Simulation summary

Tl3OCl [P63/mmc]; r2SCAN+rVV10; electron DOS mass m_de: 0.96 m0; effective DOS N_c (T = 300 K): 2.4e+19 cm^-3; ΔE to next CB: 0.32 eV; m_h: 0.50 m0; valence-band density-of-states effective mass: 1.4 m0; valence band effective density of states N_v at 300 K: 4e+19 cm^-3
Hg5AgO6 [P-1]; r2SCAN+rVV10; ΔE_hull: 40 meV per atom; cohesion energy: 2.36 eV per atom; ρ: 10.87 g/cm^3; formation energy with SOC: -0.364 eV per atom
TiPd [P4/mmm]; r2SCAN; (ρλ)_max (worst transport axis): 8.85 ×10⁻¹⁶ Ω m²
C14H11N3O5 [P-1]; HSE06; computed energy gap: 2.85 eV
KNaIn2Br4 [P2/m]; r2SCAN+rVV10; electron DOS mass m_de: 0.68 m0; effective DOS N_c (T = 300 K): 1.4e+19 cm^-3; ΔE to next CB: 0.41 eV; m_h: 1.5 m0; valence-band density-of-states effective mass: 1.9 m0; valence band effective density of states N_v at 300 K: 6.6e+19 cm^-3
A-site-ordered perovskite Fe4Cu3TbO12; r2SCAN+U (remark: 4f levels left out); computed energy gap: 0.97 eV
Cu3YAs2 [P-3m1]; r2SCAN; shortest Cu–As bond length: 2.46 Å; NN Cu–Cu separation: 2.55 Å; shortest Y–As bond length: 2.91 Å
TaAs [I41md]; r2SCAN; magnitude of e²qQ/h at the As site: 14.5 MHz; highest pure quadrupole resonance frequency of arsenic: 7.26 MHz
CuNi2Sc6 [Immm]; r2SCAN; cell volume per atom: 19.1 A^3/atom
SnU3K2S8 [R3m]; r2SCAN+rVV10; CBM effective mass: 3.30 m0
CuLaCaTe3 [Cmcm]; r2SCAN+rVV10; effective mass of holes in the c direction: 0.56 m0; hole eff. mass (b direction): 1.4 m0; m_h* along a: 1.5 m0
Y2HfIr2In3 [Amm2]; r2SCAN; shortest Hf–Ir bond length: 2.71 Å; shortest Ir–In bond length: 2.90 Å; shortest Y–Ir bond length: 2.95 Å
BaFeP2O8 [C2/m]; r2SCAN+U; n(O 2p) per atom summed over filled states: 5.0; occupied O 2p band center relative to the Fermi level: -2.76 eV
In3PdMg3Ge2 [P-62m]; r2SCAN; shortest In–Ge bond length: 2.73 Å; shortest Pd–In bond length: 2.76 Å; shortest Mg–Pd bond length: 2.83 Å
GaSbTe3 [P21/m]; r2SCAN+rVV10 shifted to the HSE06 gap; refractive index at 589 nm at 47° to the c axis: 4.81; RI at 589 nm (vibration direction 39° from a): 5.18; n (E ∥ b, λ = 589 nm): 5.86
Nb3Ta2B6 [Cmmm]; r2SCAN; B_0: 290 GPa